DFT results

Formula & Case & Method & Remark & Shift in the O K-edge absorption threshold with respect to the same atom without the defect [eV] & O K-edge absorption centroid shift relative to the same atom without the defect [eV] \\
\hline
low-density non-crystalline InGaZnO4 (mass density 5.24 g/cm³) & O atom (neighbours Ga at 1.85 Å (which has 4 O), Zn at 1.94 Å (4 O), In at 2.15 Å (4 O); 2.47 Å from the defect) at an O vacancy (charge +2; the missing O was bonded to 1 In, 1 Ga and 1 Zn; nearest metals In at 2.3 Å, Zn at 2.4 Å, Ga at 2.8 Å, In at 3.1 Å and Ga at 3.4 Å) & r2SCAN with a full core hole & such values missed their lab check; a learned potential made the glass & -0.06 & -0.09 \\